Computed values

G0W0@r2SCAN, with spin-orbit coupling where it matters, at 300 K run on rhombohedral CaHgO2 [R-3m, no. 166], start: r²SCAN, carriers: electrons finished: density-of-states mass of the electrons by G0W0 = 2.41 mₑ